According to r2SCAN+rVV10, K<sub>4</sub>YNp<sub>3</sub>S<sub>8</sub> (R-3m, rhombohedral) has a shortest Y–S bond length of 2.77 Å, a shortest Np–S bond length of 2.81 Å and a shortest K–S bond length of 3.18 Å.